Calculated properties

| Crystal | Space group | System | Method | Remark | Result |
|---|---|---|---|---|---|
| MgHfPd2 | Fm-3m | +3% biaxial strain in the (111) plane, other dimensions held | PET-OMat-S (machine-learned potential) | - | lowest zone-center optical phonon frequency (negative if imaginary) 61.49 1/cm |
| TiIrCoIn | F-43m | - | DFT-r2SCAN | - | lowest zone-center optical phonon frequency (negative if imaginary) 159.0 1/cm |
| S | Cmcm | - | DFT (LDA) | doubtful: it relaxed to a cell whose proportions differ from the given one's by over 8% | lowest zone-center optical phonon frequency (negative if imaginary) 72.95 1/cm |
| As4SiS8 | F-43m | - | DFT-r2SCAN | - | lowest zone-center optical phonon frequency (negative if imaginary) 44.78 1/cm; relative permittivity ε_r (electronic contribution, averaged over directions) 10.01; direction-averaged n(0) 3.163; signed birefringence (n_ε − n_ω) 0.000 |
| WSi2C3 | Imm2 | +1.5% uniaxial strain along [001], other dimensions held | DFT-r2SCAN | - | lowest zone-center optical phonon frequency (negative if imaginary) 181.8 1/cm |
| IBr | P21/c | - | rVV10 | - | lowest zone-center optical phonon frequency (negative if imaginary) 15.64 1/cm |
| TiSnS2Se2 | Pm | at 6 GPa | r²SCAN+D3(BJ) | - | lowest zone-center optical phonon frequency (negative if imaginary) 55.16 1/cm |
| Cu2Te2S | C2/m | on the lattice of Ag2Te2S | DFT-r2SCAN | doubtful: a control may not isolate what it is meant to, or may not be quite as described | lowest zone-center optical phonon frequency (negative if imaginary) 18.84 1/cm |
| K2GaAlO4 | P2/m | - | DFT-HSE06 | - | lowest zone-center optical phonon frequency (negative if imaginary) 128.7 1/cm |
| infinite-layer CaCuO2 | - | +2% biaxial strain in the (100) plane | DFT-r2SCAN | - | lowest zone-center optical phonon frequency (negative if imaginary) 103.3 1/cm |
| RbCdP | P63/mmc | - | vdW-DF3-opt1 | - | lowest zone-center optical phonon frequency (negative if imaginary) 47.19 1/cm |
| Ta7Pt | I4/mmm | -1.5% uniaxial strain along [100] | DFT-r2SCAN | - | lowest zone-center optical phonon frequency (negative if imaginary) 99.75 1/cm |
| InScCu2O2Te2 | P4mm | at 10 GPa | DFT-r2SCAN | - | lowest zone-center optical phonon frequency (negative if imaginary) 66.05 1/cm |
| Pb6SSe5 | C2/m | -0.5% biaxial strain in the (100) plane | GFN1-xTB (tight binding) | - | lowest zone-center optical phonon frequency (negative if imaginary) -62.21 1/cm |
| BaCa2Bi2 | P-3m1 | - | DFT (LDA) | - | lowest zone-center optical phonon frequency (negative if imaginary) 55.40 1/cm |
| In3BAs3Sb | Pmm2 | - | DFT-r2SCAN | - | lowest zone-center optical phonon frequency (negative if imaginary) 33.93 1/cm |
| Y2AlInO6 | Cm | - | DFT-PBEsol | - | lowest zone-center optical phonon frequency (negative if imaginary) 87.76 1/cm |
| delafossite PdCoO2 | R-3m | - | CHGNet 0.3.0 (machine-learned potential) | - | lowest zone-center optical phonon frequency (negative if imaginary) 87.50 1/cm |
| SnTaAsO6 | P312 | - | MACE-MPA-0 (machine-learned potential) | - | lowest zone-center optical phonon frequency (negative if imaginary) -134.6 1/cm |
| Al3GaS4Te2 | Cm | - | DFT-r2SCAN | - | lowest zone-center optical phonon frequency (negative if imaginary) 39.25 1/cm |
| CClN | Pmmn | - | r²SCAN+D3(BJ) | - | lowest zone-center optical phonon frequency (negative if imaginary) 70.45 1/cm |
| Li2ZnI4 | Cmmm | - | DFT-PBEsol | - | lowest zone-center optical phonon frequency (negative if imaginary) 38.29 1/cm; relative permittivity ε_r (electronic contribution, averaged over directions) 4.936; direction-averaged n(0) 2.222 |
| Ga5P4Sb | Imm2 | -0.5% biaxial strain in the (100) plane | DFT-PBEsol | - | lowest zone-center optical phonon frequency (negative if imaginary) 53.86 1/cm |
| NiGaAl | F-43m | on the lattice of CuGaAl | DFT-r2SCAN | - | lowest zone-center optical phonon frequency (negative if imaginary) 186.4 1/cm |
| NiSi2P3 | Imm2 | +3% uniaxial strain along [100] | DFT-r2SCAN | - | lowest zone-center optical phonon frequency (negative if imaginary) 140.5 1/cm |
| inverse Heusler Fe2NiSi | - | - | DFT-r2SCAN | - | lowest zone-center optical phonon frequency (negative if imaginary) 248.0 1/cm |
| Sc2RuNi | P4/mmm | at 5 GPa | SevenNet-0 (machine-learned potential) | - | lowest zone-center optical phonon frequency (negative if imaginary) 69.67 1/cm |
| Ba2Rh2Si3Ge3 | C2 | -1.5% uniaxial strain along [001] | DFT-r2SCAN | - | lowest zone-center optical phonon frequency (negative if imaginary) 79.36 1/cm |
| Cd3Zn2Se4Te | Cm | at 2 GPa | DFT-r2SCAN | - | lowest zone-center optical phonon frequency (negative if imaginary) 33.99 1/cm |
| Cs2Na2HgAs2 | R-3m | - | DFT (LDA) | - | lowest zone-center optical phonon frequency (negative if imaginary) 33.26 1/cm |
| NaBO2 | I-42d | - | PET-MAD-S 1.6 (machine-learned potential) | - | lowest zone-center optical phonon frequency (negative if imaginary) 174.4 1/cm |
| NiAsTe | Pmn21 | - | DFT-HSE06 | - | lowest zone-center optical phonon frequency (negative if imaginary) 90.91 1/cm |